{"formula": "gallium dangling bond back-bonded to three nitrogen atoms near the interface of SiO₂ on polar GaN faces", "case": "0.7 Å into the GaN from interface 1, the Ga face, (0001), of GaN against SiO2, total charge 0, reaction: among the atoms of Ga-H + H′2, a step that breaks Ga-O, Ga-H and H-H and forms Ga-H and H-H", "xc": "RPBE", "remark": "one path at one site in one model; not checked against measurements", "initial-state energy relative to the isolated neutral passivated site and gas-phase H₂ [eV]": 0.28}
{"formula": "an N dangling bond (backed by two Si) near the interface of Si3N4 on Si(001)", "case": "3.0 Å into the amorphous Si3N4 from interface 1, total charge 0, reaction: N-H + H′2 → N-H′ + HH′", "xc": "RPBE", "remark": "one path at one site in one model; not checked against measurements", "initial-state energy relative to the isolated neutral passivated site and gas-phase H₂ [eV]": 0.63, "transition-state energy ETS referenced to the isolated neutral passivated dangling bond and H₂(g) [eV]": 2.64}